According to r2SCAN+rVV10, the band of the Si-O stretch of OH bonded to Si (mixed with the motion of the slab's own bonds; one mode per cell) at the reacting site before the step O-HfBr3* + H2S → O-HfBr2(SH)* + HBr (earlier: HfBr4 binds at O-H and loses Br as HBr) on (101)-oriented alpha-cristobalite SiO2 with 4.9 Q3 Si-OH surface sites per nm² (in-plane cell area of 1.6 nm²) has a mean length of the bonds involved in the stretch of 1.620 Å, an axial component of the bond's Cartesian interatomic force constant of 27.6 eV/Å² and a relative contribution of the named vibration to the band of 72 %.